DFT results

compound	space group	system	functional	calculated bandgap energy [eV]
ordered Hf₀.₂₅Zr₀.₇₅Si	Pmma	-	DFT-PBEsol	0.00
ordered Hf₀.₅Ti₀.₅N	P6̄m2	-	optB88-vdW	0.00
Nb2CO	R-3m	+1% uniaxial strain along [1-100]	DFT-PBE	0.00
ordered Sc₀.₅Ga₀.₅N	R3̄m	at the lattice parameters of ScInN₂	DFT-r2SCAN	1.88
HfMoO₅	Pm	-	GW (G0W0 from PBE)	1.83
ordered Sr₀.₅Ca₀.₅Zn₂Bi₂	P2/m	-	DFT-PBEsol	0.00
MnCoB	Pnma	on the lattice of MnCoP	DFT (LDA)	0.00
ordered Mg₀.₅Cd₀.₅Sn₀.₅Ge₀.₅O₃	R3	[11̄00] axis strained uniaxially by +2%	HSE06@PBE	3.10